We ran DFT-r2SCAN on the point defect Ta_Nb^0 (site 2 of 5) in TaNb14Sn (P4/mmm, No. 123) (32-atom cell) and found that its density of states within about 0.4 eV of the Fermi level is 1.093 states/eV per atom.
We ran DFT-r2SCAN on Ta2MoN3 (Pmc21, No. 26) and found that its formation energy is -0.94 eV/atom.